Computed values

With LDA (SIESTA, on a learned potential's structure, single-ζ), we obtain for a Σ11(332) grain boundary in Mo with C in hole 1 a resistance-area product of 0.8724 fΩ m².

With r2SCAN, we obtain for a (21-30) GB in Ru with C substituting for Ru at the site of large Voronoi volume a ΔE_seg per defect of 1.15 eV, a γGB of 2.47 J/m2, a volume expansion per unit boundary area of 0.763 Å and a resistance-area product of 1.000 fΩ m².

Calculations on As for Si in plane 3 (site 4, with 4 Si as neighbours) at a contact of amorphous Ti0.50Si0.50 on Si, sample 14 with HSE06+SOC yield a segregation energy E_seg from the bulk of -0.912 eV and an electron SBH shift of -0.0847 eV.

With r²SCAN (VASP, relaxed, spin orbit: False), we obtain for B substituting for Si in plane 3 (site 1, 4 Si neighbors) at the a-Hf0.50Si0.50/Si interface, sample 3 a segregation energy E_seg from the bulk of -1.02 eV, an electron SBH shift of 0.339 eV and an added volume ΔV from the dopant of -15.2 Å3.

With r2SCAN, we obtain for substitutional S on Si site 1 (2 Ti, 2 Ge and 1 Si neighbors) in plane 1 of the amorphous Ti0.50(Si,Ge)0.50/Si0.5Ge0.5 interface (sample 10) an added volume ΔV from the dopant of -2.46 Å3, an E_res after dopant removal of -0.0014 eV and an unsigned residual change in volume following dopant removal of 0.27 Å3.

With r²SCAN (our DFT code), we obtain for O on 2 ML Pt/Pd(111) under +2.2% strain an O chemisorption energy at 1/4 ML of -1.43 eV and a work function change at 1/4 ML of 0.06 eV.

With PET-MAD (a learned potential), we obtain for O on 2 ML Pt/Ir(111) under +4% strain an O chemisorption energy at 1/4 ML of -2.05 eV, an incremental adsorption energy of O from 1/4 to 1/2 ML coverage of -1.41 eV, a differential O adsorption energy from 1/2 to 1 ML of -0.29 eV and a perpendicular O vibrational frequency at 1/4 ML of 423 1/cm.

With LDA (VASP, on a learned potential's structure, mesh ang: 45), we obtain for a Σ13(510) grain boundary in Cu, second form a γGB of 1.17 J/m2.

Calculations on oxygen on Pt(111) at +5% strain with PET-MAD (a learned potential, free layers: 4, layers: 8) yield an O chemisorption energy at 1/4 ML of -2.54 eV, an incremental adsorption energy of O from 1/4 to 1/2 ML coverage of -1.93 eV, a differential O adsorption energy from 1/2 to 1 ML of -0.995 eV and a perpendicular O vibrational frequency at 1/4 ML of 375 1/cm.

Calculations on a 3-fold supercell of the copper Σ3(111) grain boundary containing an open-site vacancy and substitutional sulfur on the compressed site with r²SCAN (our DFT code, on a learned potential's structure, mesh ang: 32) yield a ΔE_seg per defect of -0.218 eV and a γGB of 0.723 J/m2.

Calculations on the molybdenum (110) surface with adsorbed O from an O2 exposure of 3 × 10⁻⁶ Torr·s at 350 K with PET-MAD (a learned potential) yield a differential O adsorption energy at the final coverage of -4.24 eV and an average O adsorption energy of -4.91 eV.

Calculations on a Σ11(113) grain boundary in Mo with B in hole 1 and B in hole 2 with PET-MAD (a learned potential) yield a ΔE_seg per defect of -2.42 eV, a γGB of -0.581 J/m2 and a volume expansion per unit boundary area of 0.460 Å.

Calculations on O adsorbed on monolayer Rh on Ir(111) under +2% strain with BEEF-vdW (VASP) yield an O chemisorption energy at 1/4 ML of -1.70 eV and a work function change at 1/4 ML of 0.64 eV.

Calculations on the Ru (10-14) GB (configuration 2) with a vacancy at its compressed site with LDA (SIESTA, on a learned potential's structure, single-ζ) yield a resistance-area product of 0.5952 fΩ m².

With CCSD(T) at the basis limit, we obtain for the insertion of SiHF into the H3Si–Cl bond a binding energy Eb of the complex of 18.20 kJ mol⁻¹, an insertion barrier height of 14.71 kJ mol⁻¹ and a reaction energy ΔE of -197.72 kJ mol⁻¹.

With HSE06 (CP2K, on relaxed structures), we obtain for Ga hopping along O-Sc(for Si⁴⁺)-O at a Si(110)/SiO2 interface, model C (around 1: Si-O-Si 123° and 144°) a reaction energy ΔE for the diffusion step of 0.264 eV and a diffusion barrier of 0.412 eV.

With PET-MAD (a learned potential), we obtain for the Cu Σ5(210) GB with two C interstitials (sites 1 and 2) in a 2× supercell a ΔE_seg per defect of -1.18 eV, a γGB of -0.35 J/m2 and a volume expansion per unit boundary area of 0.828 Å.

With PET-MAD (a learned potential), we obtain for a-SiO2 model B with Al migrating along O-Si(IV)-O around site 1 (Si-O-Si = 117° and 130°) a reaction energy ΔE for the diffusion step of -1.04 eV and a diffusion barrier of 0.432 eV.

With PET-MAD (a learned potential), we obtain for Ge hopping along O-Sn(for Si⁴⁺)-O at a rough Si(001)/SiO2 interface (around 15: Si-O-Si 137° and 172°) a formation energy referenced to the atom in crystalline Si of 1.71 eV and a reaction energy ΔE for the diffusion step of 0.512 eV.

With PET-MAD (a learned potential), we obtain for a Σ5(210) grain boundary in Ir with a vacancy at the tight site in a 2-fold supercell a ΔE_seg per defect of -0.162 eV, a γGB of 2.08 J/m2 and a volume expansion per unit boundary area of 0.675 Å.

Calculations on the elementary O diffusion step along Si(0)–Si(+2)–O at entry 15 (2.34 Å Si–Si bond, 138° Si–O–Si angle) of the model A Si(001)–SiO2 boundary with PET-MAD (a learned potential) yield a reaction energy ΔE for the diffusion step of 5.75 eV and a diffusion barrier of 5.94 eV.

Calculations on oxygen on Tc(0001) at -3% strain with the mean of r²SCAN and BEEF-vdW yield an O chemisorption energy at 1/4 ML of -3.42 eV, an incremental adsorption energy of O from 1/4 to 1/2 ML coverage of -3.14 eV, a differential O adsorption energy from 1/2 to 1 ML of -2.61 eV, a work function change at 1/4 ML of 0.41 eV, a perpendicular O vibrational frequency at 1/4 ML of 535 1/cm and a layer inversion energy for the two outermost layers under adsorbed oxygen of 0.00 eV atom⁻¹.

With PET-MAD (a learned potential, unrelaxed), we obtain for Ga for Si in the film (site 8, with 9 Ti as neighbours) at a contact of amorphous Ti0.62(Si,Ge)0.38 on Si0.5Ge0.5, sample 2 a segregation energy E_seg from the bulk of 0.558 eV.

Calculations on O-covered Rh(111) under a strain of +3.5% with the mean of r²SCAN and BEEF-vdW yield an O chemisorption energy at 1/4 ML of -2.10 eV, an incremental adsorption energy of O from 1/4 to 1/2 ML coverage of -1.67 eV, a differential O adsorption energy from 1/2 to 1 ML of -1.20 eV and a layer inversion energy for the two outermost layers under adsorbed oxygen of 0.00 eV atom⁻¹.

With r2SCAN, we obtain for In substituting for Si in plane 3 (site 4, 4 Si neighbors) at the a-Ti0.62Si0.38/Si interface, sample 2 an added volume ΔV from the dopant of 5.87 Å3, an E_res after dopant removal of 0.00062 eV and an unsigned residual change in volume following dopant removal of 0.19 Å3.

With PET-MAD (a learned potential), we obtain for a Σ13(320) grain boundary in Mo with S for its roomy atom and O for its tight atom a ΔE_seg per defect of -2.33 eV, a γGB of -0.394 J/m2 and a volume expansion per unit boundary area of 0.772 Å.

Calculations on the Ir Σ9(221) GB with two S interstitials (sites 1 and 2) with r²SCAN (VASP, on a learned potential's structure, coarse mesh) yield a ΔE_seg per defect of -2.21 eV.

Calculations on S hopping along Si⁰-Si²⁺-O at a Si(001)/SiO2 interface, model B (entry 55: Si-Si 2.36 Å, Si-O-Si 153°) at -1.5% strain with r²SCAN (CP2K, relaxed) yield a reaction energy ΔE for the diffusion step of 2.28 eV and a diffusion barrier of 3.07 eV.

With HSE06 (CP2K, on a learned potential's structure), we obtain for As hopping along Si⁰-Si²⁺-O at a Si(110)/SiO2 interface, model A (entry 40: Si-Si 2.33 Å, Si-O-Si 145°) at +1.5% strain with charge +1 a reaction energy ΔE for the diffusion step of 1.56 eV and a diffusion barrier of 2.22 eV.

With r2SCAN, we obtain for B for Si in plane 4 (site 4, with 4 Si as neighbours) at a contact of amorphous Ti0.50Si0.50 on Si, sample 1 an added volume ΔV from the dopant of -12.3 Å3, an E_res after dopant removal of 0.00046 eV and an unsigned residual change in volume following dopant removal of 0.15 Å3.

With PET-MAD (a learned potential), we obtain for a Σ5(210) grain boundary in Cu with C in hole 2 and S for its roomy atom a ΔE_seg per defect of -0.0369 eV, a γGB of 0.889 J/m2 and a volume expansion per unit boundary area of 2.01 Å.

Calculations on In substituting for Ge in an amorphous Ti0.62(Si,Ge)0.38 contact film on Si0.5Ge0.5 (sample 3, site 7, 8 Ti and 1 Si neighbors) with PET-MAD (a learned potential, unrelaxed) yield a segregation energy E_seg from the bulk of 0.376 eV.